Calculated properties

DFT-LDA gives the (201) surface plane of HoCoNi2B2 [Cmmm] (spin polarization neglected) a WF of 4.4 eV. r²SCAN predicts that the (101) surface plane of TaW4 [C2/m] has a WF of 4.4 eV. r²SCAN predicts that the (110) surface plane of Ti4Ga2N [P4/mmm] has a WF of 3.9 eV. r²SCAN predicts that the (201) surface plane of HoCoNi2Be2 [Cmmm] has a WF of 4.0 eV. GGA-PBEsol predicts that the (211) surface of Ti6IrGa [Pm-3] has a WF of 3.9 eV. r²SCAN gives the (131) surface plane of ThNi2RuBe2 [Cmmm] (spin polarization neglected) a WF of 3.9 eV. r²SCAN gives the (10-12) surface of ZrTa2B6 [P6/mmm] a WF of 4.1 eV. r2SCAN+rVV10 gives the (111) surface of InTe [Fm-3m] a WF of 4.1 eV.